Calculated properties

When triclinic C6H16Br4CuN2 (P-1) is calculated with r2SCAN+rVV10, the electrons per atom (filled shells, N 2p) is 3.5, the band centre from the valence band top (filled shells, N 2p) is -7.92 eV, the electrons per atom (filled shells, H 1s) is 0.6, the band centre from the valence band top (filled shells, H 1s) is -5.61 eV, the electrons per atom (filled shells, Cu 3d) is 9.4 and the band centre from the valence band top (filled shells, Cu 3d) is -1.98 eV.